[r²SCAN+rVV10 shifted to the HSE06 gap] C12H22N2O2S2 (space group P-1): direct absorption edge (α = 1 μm⁻¹) = 5.46 eV, calculated absorption onset relative to the band gap = 0.05 eV, direct absorption edge (α = 10 μm⁻¹) = 6.03 eV, α_direct at λ = 589 nm = 0.00 per μm, η_max of an ideal 0.5 μm thick solar cell (direct transitions only) = 0.0 %